Simulation summary

1. SrY2O4 (space group Pnma), temperature: 600: DFT-HSE06 lattice thermal conductivity along c at 600 K by the Boltzmann equation in HSE06 1.54 W/(m K)